Simulation summary

Within r2SCAN+rVV10, MgEuCs2Sb2 (P-4m2) is found to have a magnitude of the spin contribution to the europium magnetic moment in the presence of SOC of 6.83 μ_B.
Within r2SCAN+rVV10, PuTl3Br8 (C222) is found to have a magnitude of the spin contribution to the plutonium magnetic moment in the presence of SOC of 3.89 μ_B and a net spin magnetic moment including spin–orbit interaction of 3.92 μB per formula unit.
KPuO5As (C2/c) was studied in r2SCAN meta-GGA, where its magnitude of the spin contribution to the plutonium magnetic moment in the presence of SOC equals 3.30 μ_B and its net spin magnetic moment including spin–orbit interaction equals 3.86 μB per formula unit.
Ac2MgMoO6 (P-1) was studied in r2SCAN+U, where its magnitude of the spin contribution to the molybdenum magnetic moment in the presence of SOC equals 1.08 μ_B.
Within r2SCAN meta-GGA, Sc2FeIr5B2 (P4/mbm) is found to have a magnitude of the spin contribution to the iron magnetic moment in the presence of SOC of 3.38 μ_B and a net spin magnetic moment including spin–orbit interaction of 4.45 μB per formula unit.
Hf2Zr6Fe (P-62m) was studied in r2SCAN meta-GGA, where its magnitude of the spin contribution to the iron magnetic moment in the presence of SOC equals 1.40 μ_B.
Within r2SCAN+rVV10, UH4I5 (I4) is found to have a magnitude of the spin contribution to the uranium magnetic moment in the presence of SOC of 1.28 μ_B.
Within r2SCAN+U+rVV10, RbTl2CrCl6 (P21/c) is found to have a magnitude of the spin contribution to the chromium magnetic moment in the presence of SOC of 2.74 μ_B and a net spin magnetic moment including spin–orbit interaction of 3.00 μB per formula unit.
Within r2SCAN+rVV10, Ba2MnAlTe5 (Cmc21) is found to have a magnitude of the spin contribution to the manganese magnetic moment in the presence of SOC of 4.20 μ_B and a net spin magnetic moment including spin–orbit interaction of 4.06 μB per formula unit.
Within r2SCAN meta-GGA, CrW3P8 (Cm) is found to have a magnitude of the spin contribution to the chromium magnetic moment in the presence of SOC of 1.68 μ_B.
Within r2SCAN+U, MnTl2F8 (P-1) is found to have a magnitude of the spin contribution to the manganese magnetic moment in the presence of SOC of 4.05 μ_B.
Within r2SCAN+rVV10, CuCeBaTeSe2 (Cmcm) is found to have a magnitude of the spin contribution to the cerium magnetic moment in the presence of SOC of 1.02 μ_B.